First-principles data

Task: estimate the r2SCAN result for Mo₂RhAl₅ (#123).
Answer: cell volume per atom 14.8 Å^3/atom

Q: What does r2SCAN give for hcp titanium (biaxially strained by +1.6% in the (0001) plane)?
A: The (ρλ)_ab is 12.34 10⁻¹⁶ Ω m², the c-axis resistivity–mean free path product is 10.99 10⁻¹⁶ Ω m², the strain energy per atom is 5.862 meV atom⁻¹ and the mean in-plane stress (negative in compression) is 3.296 GPa.